Simulation summary

RPBE predicts that a near-interface dangling-bond defect on a Si atom bonded to three O atoms, in SiO2 on (001) silicon (model 2) (2.6 Å into the amorphous SiO2 from interface 1, total charge 0, reaction: Si-H + H2S → Si-SH + H2) (remark: one path at one site in one model; not checked against measurements) has a relative energy of the initial configuration (zero: neutral passivated defect alone + gaseous H2S) of 0.72 eV, an ETS − [E(neutral passivated site) + E(H2S, gas)] of 3.34 eV and an energy of the final configuration relative to an isolated uncharged passivated centre and one H2S molecule in vacuum of 1.19 eV.